DFT results

Task: estimate the DFT-PBEsol result for MgIn$_{2}$As$_{2}$ [P6$_{3}$/mmc] (remark: without LO-TO splitting).
Answer: highest phonon wavenumber at q = 0 (without LO–TO splitting) 242 cm^-1